Simulation summary

Fe9Ga (210) in P4/m / r2SCAN / surface formation energy: 2.30 J m⁻²